Simulation summary

PET-OMAD-S (machine-learned potential) run on Al₅N₂P₃ in R3m, -2.4% uniaxial strain along [11-20], other dimensions held finished: lowest Γ-point phonon frequency excluding acoustic modes (imaginary reported as negative) = 63.75 1/cm
PBEsol run on Sc₂AlTl in Fm3̄m finished: lowest Γ-point phonon frequency excluding acoustic modes (imaginary reported as negative) = 141.0 1/cm
LDA run on CaMn₂O₈ in P3̄m1 finished: lowest Γ-point phonon frequency excluding acoustic modes (imaginary reported as negative) = 63.83 1/cm
PBEsol run on Sn3Si2Ge in Imm2, -1% biaxial strain in the (001) plane finished: lowest Γ-point phonon frequency excluding acoustic modes (imaginary reported as negative) = 55.88 1/cm